Calculated properties

With BEEF-vdW, we obtain for Rb3CaY3Te7 (space group P3m1) (species: Te, start: crystal) (remark: the crystal is unstable) an energy of decomposition releasing solid tellurium of 2.64 eV per Te atom. With r2SCAN+rVV10, we obtain for CaMg4Te5 (space group I4/mmm) (remark: the crystal is unstable) an energy of decomposition releasing solid tellurium of 1.93 eV per Te atom. Calculations on Rb2CaSc2Te5 (space group R3m) with r²SCAN (remark: the crystal is unstable) yield an energy of decomposition releasing solid tellurium of 2.28 eV per Te atom. With r²SCAN, we obtain for NaScTe2 (space group R-3m) an energy of decomposition releasing solid tellurium of 2.57 eV per Te atom.